Calculations on a free-standing (112) film of 8 cation layers cut from tetragonal (P42/nmc) ZrO2 (indexed on a 3.6 × 3.6 × 5.2 Å cell, with 1 × (O replaced by NH) on each face per 37 Å² cell) with r2SCAN on r2SCAN+rVV10 geometries (remark: not checked against measurements) yield an energy of the parent bulk crystal relative to the bulk monoclinic (P21/c) phase of 79.8 meV per cation. With optB88-vdW on rev-vdW-DF2 geometries, we obtain for an ordered monolayer of the sulfonic acid C12H26O3S (R-SO3H → RSO3* + H*, R = dodecyl, H* on a surface anion) on clean α-Al2O3(0001) surface (surface density 2.56 molecules per nm², 1 in each cell) (remark: this kind of calculation missed its lab check; such changes were mostly too negative) a WF shift vs. uncoated substrate (flat-band vacuum-level step) of -0.28 eV. With r2SCAN+rVV10, we obtain for one Kr atom in H-free amorphous silicon oxycarbide with 9 at.% C (Si42C10O64 model) (site of lowest insertion energy in one supercell, nearest atom of the unperturbed glass 3.49 Å from its center, tightest contact Kr–O 3.49 Å, thermal motion neglected) (remark: the glass is a bond-switching model) a highest harmonic frequency of the guest (host atoms fixed) of 50 cm-1, an ω_harm of the guest (2nd highest mode, fixed host) of 30 cm-1 and a 3rd largest harmonic wavenumber of the guest species with the host immobilized of 20 cm-1. With r²SCAN, we obtain for a Zn atom (bonded to 4 O; 2.77 Å from the defect) at interstitial H (charge -1; as a hydroxyl; nearest metals Zn at 2.3 Å, Ga at 2.5 Å, Ga at 2.5 Å, Zn at 2.6 Å and Zn at 2.8 Å) in amorphous multicomponent oxide with In, Ga and Zn cations in a mole ratio of 2:1:2 (remark: not checked against measurements; a learned potential made the glass; metals trap two of the electrons, and in HSE06 such forms are almost never as stable as charge +1; without the cell's charged background, about 0.2 eV higher per unit of positive charge; with the core hole its sign may differ) an initial-state Zn 1s core-level binding energy shift relative to the Zn average in the defect-free film of 0.05 eV and an initial-state Zn 1s core-level shift (CLS) from the same atom's binding energy in the pristine structure of 0.11 eV. With ωB97X-D3(BJ), we obtain for the gas-phase abstraction Ir(acac)(cod) + H → Ir(CH3C(O)CHC(CH2)O)(cod) + H2 (acac: acetylacetonate, cod: 1,5-cyclooctadiene) a first reactant's reacting C–H bond length of 1.10 Å, a Mayer's bond order for the reacting carbon-hydrogen bond in the first-listed reactant of 0.95, a Hirshfeld charge q_Ir in reactant 1 of 0.20 e and a C Hirshfeld charge (reaction site, first reactant) of -0.11 e. With ωB97M-V//ωB97X-D3(BJ), we obtain for gaseous Sn(SiH3)4 (name: tetrakis(silyl)tin) a Si 3p character of the excess-electron orbital in the relaxed anion of 36 %, a Sn 5p character of the excess-electron orbital in the relaxed anion of 20 %, a Si 3s character of the excess-electron orbital in the relaxed anion of 15 %, a Sn 5s character of the excess-electron orbital in the relaxed anion of 15 %, a H 1s character of the excess-electron orbital in the relaxed anion of 9 % and a proportion of the additional electron's orbital in the relaxed negative ion not described by the free atoms' occupied shells of 4 %. With r2SCAN+rVV10, we obtain for an inhibitor layer of hexanethiol (bound by HexSH + OH* → C6H13S* + H2O) on a-HfO2 with an OH site density of 6.7 sites/nm² (supercell area of 1.19 nm²) (remark: this method missed its lab check on layers' densities and losses; one patch of a glass that a learned potential made) a differential reaction energy per molecule between coverages of 0 and 0.8 nm⁻² of -0.38 eV, a differential reaction energy per molecule between coverages of 0.8 and 1.7 nm⁻² of -0.33 eV, a differential reaction energy per molecule between coverages of 1.7 and 2.5 nm⁻² of 0.13 eV and a differential reaction energy per molecule between coverages of 2.5 and 3.3 nm⁻² of -0.09 eV. Calculations on a surface Ru atom (bonded to 6 Al and 4 Ru, and to F of the adsorbate; 0.1 Å above the adsorbate-free surface's top heavy atom) beside reacted SiMe3F (split into C2H6FSi (on Ru) and CH3 (on Ru)) on bare, unpassivated (110) RuAl (at a coverage of 1.00/nm²) with PBEsol ΔSCF on r2SCAN+rVV10 geometries (remark: its lab check passed, but had no case like this; other products may be lower) yield an E_B(Ru 3d5/2) − E_B(substrate Ru 3d5/2) of 0.05 eV. With r²SCAN, we obtain for an O vacancy with added H near the interface of amorphous Al2O3 on amorphous InGaZn4O7 (0.1 Å into the amorphous Al2O3 from interface 1) (remark: one site in one model; a nearby site is lower; a lower state of another sort isn't counted; a lower structure may be missing; the passivant doesn't stay bonded at the defect; includes a wider rearrangement of the stack; not checked against measurements) a ΔE of the passivation reaction with H2 molecules as reference, E_F = midgap of a-InGaZn4O7 (ΔE < 0 exothermic) of -0.51 eV. Calculations on SiClN(C(CH3)(NCH3))(CH3) adsorbed on Si-terminated IrSi(011) (axes b < a < c) with rev-vdW-DF2 yield a shortest N-Si distance (adsorbate N, surface Si) of 1.86 Å, a shortest Si-Ir distance (adsorbate Si, surface Ir) of 2.30 Å, a largest C-N bond length inside the adsorbate of 1.47 Å, a C-C bond length of the adsorbed species of 1.50 Å, a d(N–Si) in the adsorbate of 1.83 Å and a d(Si–Cl) in the adsorbate of 2.11 Å. With GGA-PBEsol, we obtain for P42/nmc tetragonal HfO2, Y on 12.5% of cation sites, compensating O vacancies on 3.12% of O sites (in-plane lattice fixed to the polar phase's (111) plane at +2% biaxial strain, most stable orientation of this phase, one Hf28Y4O62 special quasirandom structure) (remark: the same calculation in r2SCAN+rVV10 missed its lab check; the tetragonal cell is distorted, and is tetragonal only on average) a one third of the trace of the static dielectric tensor at fixed strain of 37.9, a static permittivity normal to the film at fixed strain, with its fourfold axis at about 55° to the film's normal of 28.9, a lowest principal static dielectric constant at constant strain of 26.9, an intermediate principal clamped static permittivity ε^S of 34.2 and a largest eigenvalue of the static dielectric tensor at fixed strain of 52.6. Calculations on the reaction MeSH → SMe* + H* (by S-H scission; MeSH = methanethiol) on pristine Cu(111) (supercell area of 0.88 nm²) with RPBE//r2SCAN+rVV10 (remark: r2SCAN+rVV10 missed its lab check on barriers) yield an activation barrier from the adsorbed state of 0.60 eV and an apparent activation energy relative to the separated reactants of 0.59 eV.